First-principles data

We ran PET-OMAD-S (machine-learned potential) on MgPb₃Sn₂S₆ (P3m1) and found that its elastic stiffness constant C44 is 46.70 GPa, its polycrystalline Poisson's ratio ν (Hill average) is 0.292, its polycrystalline P-wave velocity is 3.893 km/s, its polycrystalline transverse sound velocity is 2.110 km/s and its θD from the mean sound velocity is 244.4 K.